First-principles data

| Crystal | Symmetry | System | Method | Result | measured |
|---|---|---|---|---|---|
| wurtzite aluminum arsenide | #186 | - | DFT-PBEsol | softest optical mode frequency at q = 0 (negative if unstable) 67.13 cm-1; mean high-frequency relative permittivity 9.542; static refractive index n(0) averaged over directions 3.089 | AlAs (zincblende, F-43m): electronic permittivity 8.16, refractive index 3.2 (298 K) |
| GeSnS₂Se₂ | - | two-dimensional (2D) nanosheet, strained +2.4% along both in-plane axes | PET-OMAD-S (machine-learned potential) | softest optical mode frequency at q = 0 (negative if unstable) 72.47 cm-1 | - |
| Pt₂Co₂SiSn₃ | #6 | - | PET-OMat-S (machine-learned potential) | softest optical mode frequency at q = 0 (negative if unstable) 46.54 cm-1 | - |
| molybdenum(IV) sulfide (MoS₂) | - | two-dimensional (2D) nanosheet, uniaxial strain of -2% parallel to the shortest primitive vector | REBO (force field) | softest optical mode frequency at q = 0 (negative if unstable) 282.1 cm-1 | - |
| Ba₂SrHf₃O₉ | #99 | using the Ba₂SrTi₃O₉ cell parameters | DFT-PBE | softest optical mode frequency at q = 0 (negative if unstable) -57.74 cm-1 | - |
| hcp Ru | P63/mmc | -2.4% biaxial strain in the (11-20) plane | WC | softest optical mode frequency at q = 0 (negative if unstable) 213.0 cm-1 | - |
| Ga₇AlP₃As₅ | #8 | - | PET-OMAD-S+D3(BJ) (machine-learned potential) | softest optical mode frequency at q = 0 (negative if unstable) 55.01 cm-1 | - |
| SrPd₂AsGe | #107 | - | PET-MAD-S 1.6 (machine-learned potential) | softest optical mode frequency at q = 0 (negative if unstable) 53.02 cm-1 | - |